Within r2SCAN+rVV10, a surface Co atom (bonded to 9 Co, and to O and C of the adsorbate; 0.1 Å above the adsorbate-free surface's top heavy atom; one of 2 alike) beside the adsorbed product of the step Ru(dmbd)(CO)3 → Ru(dmbd)(CO)2* + CO* (dmbd = 2,3-dimethylbutadiene) on clean (0001) surface of cobalt (coverage 1.19 per nm²) (remark: the product may have lower forms) is found to have a shortest Co–Co bond of 2.41 Å, a maximum Co–Co bond length of 2.51 Å, a Co–O(ads) bond length of 2.12 Å and a Co–C(ads) bond length of 2.15 Å.